Within LDA, AuCu2PdSn2 [P4/nmm] is found to have a density of states within about 0.4 eV of the Fermi level of 0.344 states/eV per atom.
C3Ge4Si6Sn [Cm] (+1.5% uniaxial strain along [100]) was studied in PBEsol, where its density of states within about 0.4 eV of the Fermi level equals 0.192 states/eV per atom.
Within SG4, CSi6V10 [P-31m] is found to have a density of states within about 0.4 eV of the Fermi level of 0.711 states/eV per atom.
Within r²SCAN, Ag2Ca2Ga7La [R-3m] (on the lattice of Ca2LaAg2Al7) is found to have a density of states within about 0.4 eV of the Fermi level of 0.356 states/eV per atom.
Within LDA, LaSc3Co4Ge2Si2 [I4mm] (-3% biaxial strain in the (001) plane, other dimensions held) is found to have a density of states within about 0.4 eV of the Fermi level of 0.706 states/eV per atom.
Ge2Rh2U [I4/mmm] (+0.8% uniaxial strain along [100]) was studied in HSE06, where its density of states within about 0.4 eV of the Fermi level equals 0.315 states/eV per atom and its largest spin moment on one atom equals 2.358 μB.
Within r²SCAN, BaAg2 [Cmmm] is found to have a density of states within about 0.4 eV of the Fermi level of 0.423 states/eV per atom.
PbSn2HgSe4 [Imma] (Imma order with 46% unlike pairs) was studied in HSEsol (remark: doubtful), where its density of states within about 0.4 eV of the Fermi level equals 0.178 states/eV per atom.